First-principles data

formula & space group & system & theory & remark & result \\
\hline
gaseous RhF6 & - & - & PBE0-D3(BJ) & - & energy of the broken-symmetry doublet relative to the quartet 44.4 kJ/mol \\
Mo$_{3}$Al & Pm-3n, cubic & isolated 0.43 nm thick (100) slab, slab of 3 atomic layers ending in aluminum/molybdenum planes on both sides & PBEsol on rescaled r²SCAN geometries & not checked against measurements & formation energy per atom relative to the bulk compound at 0 K (chemical potential of excess atoms taken from aluminum metal) 1.220 eV atom⁻¹; nominal-area surface energy γ (0 K, excess atoms at the chemical potential of bulk Al metal) 2.83 J/m² \\
CH$_{4}$ adsorbed on the (111) facet of NiSi$_{2}$ with Si as the terminating layer & - & - & RPBE//rev-vdW-DF2 & the same calculation in rev-vdW-DF2 missed its lab check & ΔE$_{ads}$ (negative for stable adsorption) 0.05 eV \\
m-HfO$_{2}$ & - & ($\mathrm{F_{O}}$ + $\mathrm{V_{O}}$) complex, charge -2, spin 1/2, on the O site with 4 Hf at a mean 2.20 Å and the O site with 3 Hf at a mean 2.08 Å, about C1 symmetry, nucleus: O with 4 Hf at 2.08 to 2.26 Å, 2.13 Å from the atom with the most spin & HSE06 hybrid DFT & - & ¹⁷O HFC principal value A$_{ii}$ (lowest in magnitude) -0.68 MHz; ¹⁷O HFC principal value A$_{ii}$ (second largest in magnitude) -0.95 MHz; oxygen-17 hyperfine interaction tensor eigenvalue farthest from zero -17.3 MHz; core-polarization contribution to the ¹⁷O isotropic hyperfine coupling constant 3.29 MHz \\